First-principles data

When 2H-stacked WS$_{2}$ (P63/mmc) in which carbon substitutes for 2.08% of the sulfur atoms (impurity density 7.7×10²⁰ cm⁻³) (ordered uncharged dopants in a bulk layered crystal, r2SCAN+rVV10-optimized lattice of the undoped material, spin-orbit effects ignored) is calculated with TASK on r2SCAN+rVV10 geometries (remark: not checked against measurements), the energy of the conduction valley at 0.25 of the way from K to H relative to the band edge (undoped host) is 0.023 eV and the change on doping in the energy of the conduction valley at 0.25 of the way from K to H relative to the band edge is -0.085 eV.
We ran LAK on r2SCAN+rVV10 geometries on 2H-stacked WS$_{2}$ (P63/mmc) in which antimony substitutes for 1% of the sulfur atoms (impurity density 3.7×10²⁰ cm⁻³) (ordered uncharged dopants in a bulk layered crystal, r2SCAN+rVV10-optimized lattice of the undoped material, spin-orbit effects ignored) (remark: not checked against measurements) and found that its energy of the conduction valley at 0.25 of the way from K to H relative to the band edge (undoped host) is 0.163 eV and its change on doping in the energy of the conduction valley at 0.25 of the way from K to H relative to the band edge is 0.020 eV.